Simulation summary

Ti2NbCu3 (#156)
functional: LDA
density of states within about 0.2 eV of the Fermi level: 1.028 states/eV per atom

B1 VC
functional: PBEsol
density of states within about 0.2 eV of the Fermi level: 0.551 states/eV per atom
mean Fermi velocity: 4.760 10⁵ m/s

Ba2Sb (I4/mmm)
functional: r2SCAN+rVV10
density of states within about 0.2 eV of the Fermi level: 0.484 states/eV per atom

Ti4InAlC2 (#187), (0001) biaxial strain, ε = -1.5%
functional: PBE
density of states within about 0.2 eV of the Fermi level: 0.333 states/eV per atom
energy relative to the unstrained cell: 7.408 meV/atom
mean in-plane stress, positive in tension: -5.409 GPa

MnZnSeTe (#156)
functional: revTPSS
remark: not the ground state
density of states within about 0.2 eV of the Fermi level: 0.284 states/eV per atom
mean Fermi velocity: 3.834 10⁵ m/s
spin polarisation near the Fermi level: -1.59 %
largest spin moment on one atom: 4.169 μB

TiTaO4 (#65), at the lattice parameters of TiVO4
functional: PBE
density of states within about 0.2 eV of the Fermi level: 0.546 states/eV per atom

Ta2TiVC4 (#10), (010) biaxial strain, ε = +1%
functional: PBEsol
density of states within about 0.2 eV of the Fermi level: 0.397 states/eV per atom
energy relative to the unstrained cell: 3.920 meV/atom
mean in-plane stress, positive in tension: 6.544 GPa

TiAl (#187)
functional: PBE
density of states within about 0.2 eV of the Fermi level: 1.237 states/eV per atom
mean Fermi velocity: 2.953 10⁵ m/s

Zr2InC MAX phase (#194)
functional: PBE+SOC
density of states within about 0.2 eV of the Fermi level: 0.291 states/eV per atom

CdPbAs2 (#115), under 8 GPa pressure
functional: PBE
density of states within about 0.2 eV of the Fermi level: 0.111 states/eV per atom

Al2NAs (#156), at the lattice parameters of Al2NP
functional: r2SCAN+SOC
density of states within about 0.2 eV of the Fermi level: 0.281 states/eV per atom

MnCoPtNi (Pmmm)
functional: PBEsol
remark: doubtful
density of states within about 0.2 eV of the Fermi level: 1.116 states/eV per atom
mean Fermi velocity: 2.549 10⁵ m/s
spin polarisation near the Fermi level: 32.87 %